{"compound": "NaBaTiBiO6", "space_group": "F-43m", "method": "HSE06", "lattice constant a [Å]": 8.063, "density [g/cm³]": 6.502, "mean distance to the nearest neighbour [Å]": 2.147, "shortest distance from Ba to its first shell of neighbours [Å]": 2.851, "longest distance from Ba to its first shell of neighbours [Å]": 2.851}
{"compound": "Lu2NbVO8", "space_group": "C2", "system": "at 1.5 GPa", "method": "LMBJ", "calculated band gap [eV]": 3.5}
{"compound": "monoclinic C8H10P2", "space_group": "P2_1/c, No. 14", "method": "r2SCAN+D3(BJ)", "remark": "without LO-TO splitting", "highest zone-center phonon frequency [cm-1]": 3082}
{"compound": "Sn5Ge6C", "space_group": "P3m1", "method": "r2SCAN", "reflectance at 589 nm [%]": 42.39, "refractive index at 589 nm": 4.011, "extinction coefficient at 589 nm": 1.655, "refractive index at 193 nm": 0.806, "extinction coefficient at 193 nm": 2.349}
{"compound": "orthorhombic Mn6CrTi5", "space_group": "Immm, No. 71", "system": "at a pressure of 10 GPa", "method": "mBEEF", "density of states within about 0.4 eV of the Fermi level [states/eV per atom]": 0.897}
{"compound": "triclinic C20H17ClN2O4", "space_group": "P1, No. 1", "method": "GW (G0W0@r2SCAN)", "calculated band gap [eV]": 5.6}
{"compound": "rhombohedral SnPdF6", "space_group": "R-3m, No. 166", "method": "HSE06", "calculated smallest direct gap [eV]": 2.866, "hole mass (harmonic mean over directions) [m_e]": 1.837}
{"compound": "trigonal Ge3S2Te4", "space_group": "P3m1, No. 156", "method": "HSE06", "density of states within about 0.2 eV of the Fermi level [states/eV per atom]": 0.489}
{"compound": "Co2Hf3Ge4", "space_group": "C2/m", "method": "r2SCAN", "remark": "doubtful: it includes the strain energy of another functional's geometry", "formation energy [eV/atom]": -0.5}
{"compound": "orthorhombic Ni2GeSi", "space_group": "Pmc2_1, No. 26", "system": "+1.6% uniaxial deformation along [100], cell otherwise fixed", "method": "optB88-vdW", "remark": "doubtful: the k-mesh, or the interpolation on it, may be too coarse", "density of states within about 0.2 eV of the Fermi level [states/eV per atom]": 0.294}
{"compound": "fcc Ir", "system": "(110) in-plane biaxial strain of +3%", "method": "GFN1-xTB (tight binding)", "energy relative to the unstrained cell [meV/atom]": 34.54, "mean in-plane stress, positive in tension [GPa]": 10.74}
{"compound": "Zr3S4Se2", "system": "free-standing 2D crystal", "method": "PBEsol", "ionization energy [eV]": 5.9}
{"compound": "tetragonal TiCdTl2S4", "space_group": "I-42m, No. 121", "method": "PBEsol", "mean electronic relative permittivity": 8.848, "long-wavelength refractive index (mean over directions)": 2.975}
{"compound": "GeSiC", "space_group": "Ima2", "system": "at 4.5 GPa", "method": "PBEsol", "volume [Å³/atom]": 13}
{"compound": "tetragonal GaCd2CuS4", "space_group": "I-42m, No. 121", "method": "HSE06", "formation energy [eV/atom]": -0.7}
{"compound": "tetragonal CoMo2", "space_group": "I4/mcm, No. 140", "system": "-2.25% uniaxial deformation along [110]", "method": "EAM (force field)", "volume [Å³/atom]": 14}
{"compound": "YMnIn", "space_group": "C2/m", "method": "PBEsol", "elastic Debye temperature [K]": 284.1}
{"compound": "trigonal LuYN2", "space_group": "P-3m1, No. 164", "system": "at a pressure of 4 GPa", "method": "optB88-vdW", "volume [Å³/atom]": 14}
{"compound": "rhombohedral LaCsS2", "space_group": "R-3m, No. 166", "system": "(11-20) in-plane biaxial strain of -0.8%", "method": "PBEsol", "lowest optical phonon at the zone centre (negative if imaginary) [cm⁻¹]": 57.03}
{"compound": "orthorhombic In3Ag3Y2Gd", "space_group": "Amm2, No. 38", "system": "ε_biax = +1% in the (001) plane, all other strains zero", "method": "r2SCAN", "net magnetic moment [μB/atom]": 0.8}
{"compound": "scheelite-type ZrSiO4", "system": "at a pressure of 4 GPa", "method": "PBEsol", "onset of strong absorption (10 per μm) [eV]": 4.504, "reflectance at 589 nm [%]": 14.20, "refractive index at 589 nm": 2.209, "extinction coefficient at 589 nm": 0.000, "refractive index at 193 nm": 2.718, "extinction coefficient at 193 nm": 0.614, "observed": "ZrSiO4 (zircon, I41/amd) at ambient pressure: refractive index 1.925 (at 589 nm)"}
{"compound": "rhombohedral IrCsS2", "space_group": "R3m, No. 160", "method": "r2SCAN+rVV10", "mean electron effective mass [m_e]": 0.49}
{"compound": "rhombohedral VNiO3", "space_group": "R-3, No. 148", "method": "PBEsol", "density of states within about 0.2 eV of the Fermi level [states/eV per atom]": 0.352, "spin polarisation near the Fermi level [%]": -99.92, "largest spin moment on one atom [μB]": 1.184}
{"compound": "C6H5I2N", "space_group": "P212121", "system": "-1% biaxial strain in the (010) plane", "method": "PBEsol+D3", "mean electron effective mass [m_e]": 1.74}